At the r2SCAN level, Ca4GeS5 (space group I4) shows an electron mass (in the ab plane) of 0.44 m_e and an electron mass (along c) of 0.54 m_e.